Simulation summary

In3PAs2 (space group I-4m2), (100) surface, 4.3 Å film / HSE06 / ionization potential: 5.52 eV
trigonal Mg₃ICl₅ (space group P31m), atomically thin sheet, 1 layer thick / r2SCAN+D3(BJ) / ionization potential: 7.52 eV
NbVO5 (space group Cm), (010) surface, 7.4 Å film / PBE / ionization potential: 6.73 eV
tetragonal gamma-lithium aluminate(001) surface, t_film = 9.4 Å / LAK / ionization potential: 6.68 eV